When the etch step (*Si)SiBr3 + Br(g) → *Si• + SiBr4(g) (Br• breaking the last Si-Si back bond; once the site has reacted with 2 HBr) on Si(100)-(2×1), with one H on each dimer atom (1.18 nm² cell) is calculated with HSE06-D3(BJ)//r²SCAN+rVV10 (remark: not checked against measurements; without the halogen atom's spin-orbit coupling), the E_ads before reaction (negative = bound) is -0.40 eV and the ΔE_rxn (separated reactants → separated products) is -1.22 eV.

When the reaction OH* + tBuOH → OtBu* + H2O (surface group's replacement) on low-cristobalite SiO2(101) carrying 4.9 single (Q³) SiOH groups per 100 Å² (1.63 nm² cell) is calculated with RPBE//r²SCAN+rVV10 (remark: not checked against measurements), the adsorption energy E_ads of the reactant (negative = exothermic) is -0.34 eV, the ΔE_rxn (separated reactants → separated products) is 0.25 eV, the net energy change from isolated reactants to isolated products at the most favorable site examined is 0.33 eV, the energy of the adsorbed products relative to the separated reactants, prior to desorption is 0.06 eV and the E_des of the gas-phase product is 0.20 eV.

We ran HSE06-D3(BJ)//r²SCAN+rVV10 with a ωB97M-V cluster correction on the etch step (*N)SiF3 + FNO(g) → *N(NO) + SiF4(g) (FNO breaking the last Si-N back bond; once the site has reacted with 2 HF) on β-phase Si3N4 (0001) surface functionalized with NH2 at 6.0 groups/nm² and NH at 6.0 groups/nm² (1.50 nm² cell) (remark: not checked against measurements) and found that its adsorption energy E_ads before reaction (negative = exothermic) is -0.35 eV, its ΔE (separated reactants → separated products) is -1.16 eV, its ΔE (separated reactants → adsorbed products) is -1.41 eV and its desorption energy E_des of the volatile product is 0.25 eV.

When the reaction SiH3Cl(g) → SiH3* + Cl* (dissociative adsorption; SiH3 goes to the Ge rest atom and Cl to the Ge adatom) at an adatom and the nearest rest atom (bare Ge and bare Ge) on clean Ge(111)-(2×2) with adatoms (1.66 nm² cell) is calculated with r²SCAN+rVV10 (remark: not checked against measurements), the E_ads before reaction (negative = bound) is -0.34 eV and the energy of reaction, from isolated reactants to product is -1.02 eV.

We ran r²SCAN+rVV10 on the reaction Si2Cl6 → SiCl3* + SiCl3* (dissociative adsorption; SiCl3 = trichlorosilyl) on bare wurtzite ZnO(10-10) (1.34 nm² cell) (remark: not checked against measurements) and found that its E_ads before reaction (negative = bound) is -2.27 eV and its energy of reaction, from isolated reactants to product is -2.98 eV.

We ran r²SCAN+rVV10 on the reaction Zr(NMe2)4 → Zr(NMe2)3* + NMe2* (dissociative adsorption) on bare α-Al2O3(0001) (1.37 nm² cell) (remark: not checked against measurements) and found that its adsorption energy E_ads of the reactant (negative = exothermic) is -6.50 eV and its reaction energy from the separated reactants to the product, at the best site found is -6.18 eV.

When the ligand transfer F* + Si(CH3)4 → CH3* + SiF(CH3)3, which hands CH3 to a top Sn atom (originally bonded to 5 O and 1 F) on fluorine-terminated rutile SnO2(110) at 9.3 F nm⁻² (1.29 nm² cell) is calculated with RPBE//r²SCAN+rVV10 (remark: not checked against measurements; sensitive to the slab's thickness), the E_ads before reaction (negative = bound) is 0.15 eV, the ΔE_rxn (separated reactants → adsorbed products, before desorption) is 0.52 eV and the ΔE_rxn (separated reactants → separated products, lowest-energy surface configuration found) is -0.97 eV.

When the reaction CCl4(g) → CCl3* + Cl* (dissociative adsorption; CCl3 goes to the As atom and Cl to the Ga atom) at two bonded surface atoms (bare Ga and bare As) on unpassivated clean GaAs(110) surface (1.35 nm² cell) is calculated with RPBE//r²SCAN+rVV10 (remark: not checked against measurements), the E_ads before reaction (negative = bound) is 0.29 eV and the energy of reaction, from isolated reactants to product is -0.79 eV.

We ran HSE06-D3(BJ)//r²SCAN+rVV10 on the ligand transfer F* + SnCl4 → Cl* + SnFCl3, which hands Cl to a top Zr atom (originally bonded to 5 F and 3 O) on F-terminated m-ZrO2(-111) (18.0 F nm⁻²) (1.33 nm² cell) (remark: not checked against measurements; the starting site has a lower form; the surface is metastable, as it has a lower form) and found that its E_ads before reaction (negative = bound) is -0.70 eV and its ΔE_rxn (separated reactants → adsorbed products, before desorption) is -0.02 eV.

We ran HSE06-D3(BJ)//r²SCAN+rVV10 on the reaction Ti(OiPr)4 → Ti(OiPr)3* + OiPr* (dissociative adsorption) on clean (101) facet of anatase TiO2 (1.16 nm² cell) (remark: not checked against measurements) and found that its E_ads before reaction (negative = bound) is -2.75 eV, its energy of reaction, from isolated reactants to product is -2.99 eV and its reaction energy at the most stable site found, from separated reactants to product is -3.29 eV.

We ran r²SCAN+rVV10 on the reaction H(g) + F* → HF(g) (abstraction by a radical) at a surface C atom on otherwise H-terminated diamond (111) surface (a neighbouring C bears H, 0.88 nm² cell) (remark: not checked against measurements) and found that its E_ads before reaction (negative = bound) is -0.04 eV, its ΔE_rxn from the separated reactants to the separated products is -0.88 eV, its ΔE_rxn from the separated reactants to the adsorbed products, prior to desorption is -0.93 eV and its desorption energy of the gas-phase product is 0.05 eV.

We ran r²SCAN+rVV10 on the reaction O-H* + InCl3 → O-InCl2* + HCl (first ligand exchange) on hydroxylated β-Ga2O3(010), with 5.8 terminal OH and 5.8 bridging OH per nm² (1.37 nm² cell) (remark: not checked against measurements; a more strongly bound state lies off this path) and found that its E_ads before reaction (negative = bound) is -2.37 eV.

When the etch step *InCl + HCl(g) → *InCl-Cl + H (on 1 As) (HCl splitting its H-Cl bond; once the site has reacted with 1 HCl) on clean (110) facet of In0.5Ga0.5As (1.46 nm² cell) is calculated with HSE06-D3(BJ)//r²SCAN+rVV10 (remark: not checked against measurements; the alloy is an ordered stand-in), the adsorption energy E_ads before reaction (negative = exothermic) is -0.67 eV.

We ran ωB97M-V//r²SCAN+rVV10 on the ligand transfer F* + SiH4 → H* + SiH3F, which hands H to a top Hf atom (originally bonded to 5 F and 3 O) on fluorinated monoclinic HfO2(-111), with 18.3 F per nm² (1.31 nm² cell) (remark: not checked against measurements; the starting site has a lower form; the surface is metastable, as it has a lower form) and found that its E_ads before reaction (negative = bound) is -0.32 eV, its ΔE_rxn (separated reactants → adsorbed products, before desorption) is 0.74 eV and its ΔE_rxn (separated reactants → separated products, lowest-energy surface configuration found) is 0.74 eV.

When the reaction O-H* + Ta(NMe2)5 → O-Ta(NMe2)4* + HNMe2 (first ligand exchange) on hydroxylated bixbyite In2O3(111), with 3.4 bridging OH per nm² (1.78 nm² cell) is calculated with r²SCAN+rVV10 (remark: not checked against measurements), the E_ads before reaction (negative = bound) is -1.42 eV, the ΔE_rxn from the separated reactants to the separated products is -1.46 eV and the reaction energy for the lowest-energy site found, between separated reactants and separated products is -1.97 eV.